First-principles data

| Crystal | Space group | System | Theory | Remark | Result |
|---|---|---|---|---|---|
| RhSn4 | #12 | neutral Rh vacancy, 30-atom supercell, Rh-rich conditions | PBEsol | - | formation enthalpy 1.90 eV |
| PbRuO3 | P63mc | - | LAK | doubtful: it includes the strain energy of another functional's geometry | heat of formation -1.26 eV per atom |